PBEsol predicts that the (10-10) surface of GaSc2N3 in P-3m1 (5.5 Å film) has a theoretical energy band gap of 1.97 eV.